DFT results

formula, space group, system, functional, result
Hg₂SeTe(11-20) surface, P3m1, t_film = 11.2 Å, PET-MAD-S 1.6 (machine-learned potential), surface energy per unit area 0.15 J m-2
Ta2Sn2S6TeSe, P3m1, -, LDA, theoretical band gap 0.00 eV